Computed values

SrHfNbVO8 [Cm]; HSE06 hybrid DFT; mean distance from V to its 4 nearest neighbours 1.706 Å; mean distance from Nb to its 4 nearest neighbours 1.835 Å